DFT results

alpha-Al2O3 (space group R-3c), (C_O–C_O) defect complex, charge 0, spin 1, about C1 symmetry, nucleus: C with 1 C at 1.43 Å and 3 Al at 1.94 to 2.06 Å, part of the defect and with the most spin by DD-PBE0 on HSE06 geometries → isotropic ¹³C hyperfine coupling a 18.0 MHz, axial ¹³C hyperfine coupling b (A∥ = a + 2b) -17.7 MHz, net spin on the atom (in its Voronoi cell) 0.707 electrons
4H-SiC (space group P6_3mc), (Al_Si–Cl_C) defect complex, 4H polytype, charge -1, spin 1/2, on the hexagonal site of C and the quasi-cubic site of Si, about C1 symmetry, nucleus: C with 4 Si at 1.83 to 1.90 Å, 1.83 Å from the atom with the most spin by DD-PBE0 on HSE06 geometries → isotropic ¹³C hyperfine coupling a 26.1 MHz, axial ¹³C hyperfine coupling b (A∥ = a + 2b) 2.16 MHz, net spin on the atom (in its Voronoi cell) 0.033 electrons